DFT results

hydroxylated m-ZrO2(-111) slab carrying 4.5 bridging OH per nm², reaction OH* + aniline → NHPh* + H2O, surface cell area 1.33 nm², p = 10 Pa; transition-state theory on HSE06-D3(BJ)//r2SCAN+rVV10 (remark: r2SCAN+rVV10 missed its lab check on sticking probabilities; includes a rearrangement of the surface); Arrhenius activation energy of the reaction from the adsorbed state (250 °C) 0.32 eV; log10 of the rate constant of the reaction from the adsorbed state in s⁻¹ (250 °C) 9.4
Co(0001) (clean surface), reaction Ru(EtCp)(NC4H4) → C11H12NRu* + H* (by C-H scission; Ru(EtCp)(NC4H4) = (ethylcyclopentadienyl)(pyrrolyl)ruthenium), supercell area of 0.84 nm²; r2SCAN+rVV10 (remark: not checked against measurements); reaction energy (from the separated reactants to the adsorbed products) -2.18 eV
wurtzite GaN with Mg on 12.5% of the cation sites and Ti on 12.5% of the cation sites, stress-free, one quasi-random Ga36Mg6Ti6N48 cell, uniform polarization reversal through the layered hexagonal structure; DFT (r2SCAN) (remark: not checked against measurements); switching barrier 302.2 meV per formula unit; energy of the reversed state relative to the start, with the dopants left in place -0.3 meV per formula unit; spontaneous polarization (half the charge switched along c) 128.6 μC/cm²
electron-impact cracking of SiF3Br gas to SiF2Br⁺ + F + 2e⁻; CCSD(T)//ωB97X-D3(BJ) (remark: not checked against measurements); thermochemical threshold energy at 0 K 15.25 eV
Ti grown pseudomorphically on Ta(100), 2 monolayers; r2SCAN+rVV10; work function 3.34 eV; shortest distance from the first layer to substrate Ta 2.83 Å; Bader charge per atom of the first layer 0.56 e; magnitude of the top layer's Hirshfeld spin moment per atom 0.00 μB; top layer's d-band centre relative to the Fermi level 1.12 eV
ClF3 adsorbed on Si0.5Ge0.5(100)-(2×1), with one H on each dimer atom, coverage 0.82 per nm², intact; rev-vdW-DF2//r2SCAN+rVV10 (remark: not checked against measurements; one random arrangement of the alloy; at best metastable, as a reacted form is lower in r2SCAN+rVV10); adsorption energy (negative if bound) -0.66 eV
dmap adsorbed on Al-terminated θ-CuAl2(001) precovered with 10.9 O per nm², 1.46 nm² cell, dmap: 1-dimethylamino-2-propoxide; optB88-vdW//rev-vdW-DF2 (remark: the same calculation in rev-vdW-DF2 missed its lab check on clean surfaces; the surface itself rearranges; the layer rearranges into a lower form than its reference; the layer has a lower arrangement that the search missed; may include a further rebuilding of the surface); formation energy (against CH4(g), H2O(g), NH3(g) and H2(g)) 1.02 eV; change in adsorption energy from the clean surface (positive if weaker) -0.85 eV
the aqueous cleavage of the Si-O bond of Si(CH3)2(OH)-OSiH3 (a cluster model of a low-k organosilicate) by F⁻, 3 further explicit waters, etchant at 1 mol/L, associative path; LC-ωPBE-D3(BJ)/SMD//B3LYP-D4 (remark: this method missed its lab check; the change with temperature is unreliable); log10 of the Eyring rate per bond in s⁻¹ (80 °C, 1 mol/L of etchant) -2.0